Calculated properties

## single Ru adatom on Cu(111) with 0.25 ML Si substituted into the top layer
r2SCAN+rVV10 results
remark: functionals disagree on its spin; the added element's arrangement is assumed
distance to the nearest Cu atom (at the easiest hop's saddle): 2.43 Å
height above the clean surface's outermost atom (at the easiest hop's saddle): 1.91 Å
Bader charge (at the easiest hop's saddle): 0.16 e
magnitude of its Hirshfeld spin moment (at the easiest hop's saddle): 2.66 μB